Calculations on As_Hg in wurtz-stannite Cu2HgSiS4 (1 in 4) with GGA-PBEsol yield a net spin moment of the cell of 1 μB and a largest spin moment on one atom of 0.301 μB.

Calculations on Cr substituting for Mn in Mn2SCl2 (space group C2/m) (1 in 12) with r2SCAN+rVV10 yield a net spin moment of the cell of 1 μB and a largest spin moment on one atom of 4.470 μB.

Calculations on Pb substituting for Ti (site 2 of 2) in Th2S3-type Ti2O3 (space group Pnma) (1 in 16) with optB88-vdW yield a net spin moment of the cell of 0.058 μB and a largest spin moment on one atom of 0.020 μB.

Calculations on Pd_Co (site 1 of 2) in NbWCo6 (space group P-6m2) (1 in 18) with r²SCAN (remark: doubtful) yield a net spin moment of the cell of 7.766 μB.

Calculations on Ag_Ti in TiO2-II (1 in 8) with mBEEF yield a net spin moment of the cell of 1.001 μB and a largest spin moment on one atom of 0.337 μB.

Calculations on Gd_V (9-fold site) in beta-V2O5 (space group P21/m) (1 in 8) with rVV10 yield a net spin moment of the cell of 7 μB and a largest spin moment on one atom of 6.858 μB.

With GGA-PBEsol, we obtain for Bi_Sn in Ba3MnSn2O9 (space group P-3m1) (1 in 4) a net spin moment of the cell of 6.92 μB and a largest spin moment on one atom of 2.741 μB.

Calculations on a neutral As vacancy in Al4P3As (space group Pmm2) (32-atom cell) with rVV10 yield a net spin moment of the cell of 0.951 μB and a largest spin moment on one atom of 0.043 μB.

Calculations on Fe_Mo in wolframite-type NiMoO4 (1 in 4) with GGA-PBEsol (remark: not the ground state; doubtful: the moment doesn't fit the electron count, so bands are partly filled on this k-mesh) yield a net spin moment of the cell of 8.428 μB and a largest spin moment on one atom of 1.757 μB.

With r²SCAN, we obtain for a neutral P vacancy in AlPO4 (space group Cmcm) (48-atom cell) a net spin moment of the cell of 5 μB and a largest spin moment on one atom of 1.268 μB.

Calculations on Ru_Ag in stannite Ag2ZnSnS4 (1 in 10) with GGA-PBEsol (remark: doubtful) yield a net spin moment of the cell of 0.190 μB and a largest spin moment on one atom of 0.065 μB.

Calculations on Hf_La in Cs2LaLuS4 (space group P-3m1) (1 in 4) with LDA (remark: doubtful) yield a net spin moment of the cell of 0.296 μB and a largest spin moment on one atom of 0.052 μB.